DFT results

Compound; System; Method; Ge–Br interatomic distance (central atom to ligand) [Å]; Ge–I interatomic distance [Å]; Angle between two Ge–Br bonds [degrees]; Br-Ge-I bond angle [degrees]
gaseous GeBr3I; name: tribromoiodogermane; ωB97X-D3(BJ); 2.268; 2.454; 109; 110